DFT results

## alpha-quartz SiO2 (P3221), Ge on Si's site next to a vacancy of O, charge -1, spin 1/2, about C1 symmetry, nucleus: O with 2 Si at 1.60 to 1.65 Å, 3.67 Å from the atom with the most spin
HSE06 results
remark: a lower, rearranged state exists
PAW-sphere p spin population of the atom: 0.015 electrons

## hafnium oxide (Pca2₁), V_Hf-V_O complex, charge -1, spin 1/2, on the O site with 3 Hf at a mean 2.10 Å, about C1 symmetry, nucleus: O with 3 Hf at 2.09 to 2.10 Å, 2.71 Å from the atom with the most spin
HSE06 results
remark: this charge is never the stable one; the electron may be partly the host's own
PAW-sphere p spin population of the atom: 0.017 electrons